DFT results

DFT-PBEsol run on RbK2P (Fm-3m) finished: ΔHf = -0.18 eV/atom
WC run on ScZrNi₂ (Amm2, No. 38) (remark: doubtful: it includes the strain energy of another functional's geometry) finished: ΔHf = -0.48 eV/atom
SOGGA run on SnPbGe2CSi3 (Pm) finished: ΔHf = 0.36 eV/atom
DFT-r2SCAN run on zinc metasilicate (C2/m, No. 12) finished: ΔHf = -2.29 eV/atom; vs measured: ZnSiO3 (orthorhombic, Pbca): formation enthalpy = -1232 kJ/mol
DFT (LDA) run on YZrP₂ (R3̄m, No. 166) finished: ΔHf = -1.62 eV/atom
DFT-r2SCAN run on Fe₄RuIrAl₆ (I4/mmm, No. 139) (remark: doubtful) finished: ΔHf = -0.42 eV/atom
PET-OMat-S (machine-learned potential) run on Al2B4N3P3 (C222) finished: ΔHf = -0.40 eV/atom
DFT-r2SCAN run on InGaAl₄N₅As (Cm, No. 8) finished: ΔHf = -0.90 eV/atom
DFT-r2SCAN run on SrLaZr₂O₆ (I4̄2m, No. 121) finished: ΔHf = -3.50 eV/atom
mBEEF run on Zr₃NbN₄ (Pmm2, No. 25) (remark: doubtful: it includes the strain energy of another functional's geometry) finished: ΔHf = -1.64 eV/atom
DFT-PBEsol run on spinel ZnGa2O4 (Fd-3m) finished: ΔHf = -1.86 eV/atom
DFT-r2SCAN run on Zn₃Al (R3̄m, No. 166) finished: ΔHf = 0.03 eV/atom